Simulation summary

| formula | space group | system | method | remark | result |
|---|---|---|---|---|---|
| LaBiAl2O6 | R3 | - | PBEsol | - | average electron effective mass 0.35 mₑ |
| Co5Pd | Cm | neutral Pd-on-Co antisite (site 2 of 5), 36-atom cell | PBEsol | - | density of states within about 0.4 eV of the Fermi energy 0.916 states/eV per atom; electron spin polarization in an energy window around EF -61.91 %; total spin moment per cell 51.44 μB; largest local magnetic moment (spin contribution) 1.797 μB |
| C2NbTa | R-3m | W on the Nb site (W_Nb), site fraction 1/7 | r²SCAN+rVV10 | - | density of states within about 0.4 eV of the Fermi energy 0.329 states/eV per atom |
| Cd2HgZnS2Se2 | Aem2 | - | PBEsol | - | average electron effective mass 0.05 mₑ |
| Ta2MoN3 | R32 | - | PBEsol | - | aggregate compressional wave velocity VP 7.023 km/s; polycrystalline transverse sound velocity 4.036 km/s; Debye temperature from elastic wave velocities 611.2 K |
| Ge2Si4W3 | C2/m | Al on the Si site (Al_Si) (next to 2 Ge, 3 Si and 5 W), site fraction 1/12 | r²SCAN+SOC | doubtful: it includes the strain energy of another functional's geometry | energy of substitution -0.07 eV |
| CdGa2O4 spinel | - | neutral antisite Cd on the Ga sublattice (Cd_Ga), 28-atom supercell | r²SCAN+D3(BJ) | - | total spin moment per cell 1 μB; largest local magnetic moment (spin contribution) 0.136 μB |
| CaF2 | - | slab model of the (010) surface, t ≈ 8 Å, outermost F atoms replaced with Br | PBE0@PBE | - | calculated energy gap 4.65 eV |
| Zr2Si | I4/mcm | - | vdW-DF-cx | - | density of states within about 0.2 eV of the Fermi energy 0.531 states/eV per atom |
| MoTe4W | P-6m2 | neutral vacancy on the Mo sublattice (V_Mo), 24-atom supercell | HSE06 | doubtful: the step to a band edge, which was taken from another method's bands, may not hold here | calculated largest energy gap near the Fermi level 0.247 eV; calculated HOMO-LUMO energy gap ΔEHL 0.247 eV |
| AgAu3 (010) surface | C2/m | 8.6 Å thin film | PBEsol | - | work function Φ 4.89 eV |
| Al2AsGaSr (11-20) surface | P3m1 | 6.4 Å thin film | LDA | doubtful: it includes the strain energy of another functional's geometry | surface energy 0.82 J m⁻² |
| TiCu | - | (001) film, about 12 Å thick, with Zr for the outermost Ti | PBEsol | - | calculated energy gap 0.00 eV |
| Ta3NbO10 | Pm | - | AM05 | - | calculated largest energy gap near the Fermi level 2.095 eV; calculated HOMO-LUMO energy gap ΔEHL 2.095 eV |
| Ti2NBr | P-6m2 | (11-20) surface, 9.3 Å film | PBE | - | surface energy 0.35 J m⁻² |
| AlN4Sc3 (010) surface | C2/m | 6.2 Å thin film | PET-OMat-S (machine-learned potential) | - | surface energy 2.30 J m⁻² |